r2SCAN predicts that C on O's site next to Sn on Hf's site in monoclinic HfO2 in P21/c (charge -2, on the O site with 4 Hf at 2.14 to 2.25 Å) has a net atomic charge from Bader analysis for one Hf atom 2.9 Å from the center of the defect of 2.54 e, a net atomic charge from Bader analysis for one O atom 3.1 Å from the center of the defect of -1.30 e, a net atomic charge from Bader analysis for one O atom 3.2 Å from the center of the defect of -1.29 e, a net atomic charge from Bader analysis for one O atom 3.3 Å from the center of the defect of -1.30 e, a net atomic charge from Bader analysis for one O atom 3.4 Å from the center of the defect of -1.29 e and a net atomic charge from Bader analysis for one O atom 3.5 Å from the center of the defect of -1.35 e.